With r²SCAN+rVV10, we obtain for the reaction Ti(NMe2)4 → C8H23N4Ti* + H* (by C-H scission; Ti(NMe2)4 = tetrakis(dimethylamido)titanium) at a full inhibitor layer of aniline (bound by aniline → C6H6N* + ½ H2; 1.9 per nm²) on bare Ru(0001) (1.57 nm² cell) (remark: not checked against measurements) an energy of the transition state with respect to the separated reactants of -0.33 eV, a transition-state energy relative to the adsorbed state of 0.66 eV, a ΔE‡ shift of the TS level by the inhibitor (inhibited − uninhibited, best site on each) of 3.02 eV and a ΔE, separated reactants → adsorbed products of -1.16 eV.
With optB88-vdW//r²SCAN+rVV10, we obtain for the reaction MoCl5 → MoCl4* + Cl* at a full inhibitor layer of trimethoxy(propyl)silane (bound by Si(nPr)(OMe)3 → SiC5H13O2* + CH2O* + ½ H2; 2.0 per nm²), less one molecule per cell, on clean (110) facet of W (A = 1.48 nm² per cell) (remark: not checked against measurements; from a constrained structure, not a true saddle; other bonds change too; the reference layer relaxed to a lower form) an energy of the transition state with respect to the separated reactants of -5.64 eV and a ΔE‡ shift of the TS level by the inhibitor (inhibited − uninhibited, best site on each) of 0.35 eV.